First-principles data

At the HSE06 on r2SCAN+rVV10 geometries level, a parallel bilayer of WS2 in AbA BcB stacking (under a vertical pressure of 8 GPa, sites lettered from the bottom, anions in capitals) (remark: not checked against measurements) shows a VB1–VB2 splitting at K of 163 meV and a site-averaged interlayer electrostatic potential difference φ_upper − φ_lower of -135.0 mV. According to HSE06 on r2SCAN+rVV10 geometries, bilayer H-MoTe2 at 0° twist with the stacking sequence AbA BcB (layers pressed together at 1 GPa, registry given from bottom to top, anions as capital letters) (remark: not checked against measurements) has a VB1–VB2 splitting at K of 81 meV and a site-averaged interlayer electrostatic potential difference φ_upper − φ_lower of -65.2 mV. At the HSE06 on r2SCAN+rVV10 geometries level, a parallel bilayer of MoSe2 in AbA BcB stacking (at +1% biaxial strain, sites lettered from the bottom, anions in capitals) (remark: not checked against measurements) shows a VB1–VB2 splitting at K of 54 meV and a site-averaged interlayer electrostatic potential difference φ_upper − φ_lower of -47.9 mV. At the rev-vdW-DF2 with spin-orbit coupling level, a 0°-aligned WSe2/WSe2 bilayer (bottom layer AbA, top layer BcB) (biaxially strained by +2%, stacking written from the bottom layer up, anion sites capitalized) (remark: not checked against measurements) shows a VB1–VB2 splitting at K of 70 meV and a site-averaged interlayer electrostatic potential difference φ_upper − φ_lower of -58.9 mV.